Compound & Symmetry & System & Theory & Result \\
\hline
LaGa$_{2}$Sb & P4/mmm & - & DFT (PBEsol) & ΔH$_{f}$ -0.62 eV/atom \\
Ca$_{2}$IrZn$_{6}$ & P$\bar{3}$m1 & - & DFT (r2SCAN) & calculated VBM–CBM gap 0.00 eV \\
LiSrP & P6$_{3}$/mmc & - & DFT (r2SCAN) & calculated density 3.132 g/cm³; average nearest-neighbour interatomic distance 2.757 angstrom; cell parameter a 4.368 angstrom; c-axis length 8.057 angstrom; average distance from the Sr site to its 12 nearest neighbors 3.227 angstrom \\
Au3Ag & Pmm2 & at 4.5 GPa & r2SCAN-L & V/N 17.4 A^3/atom \\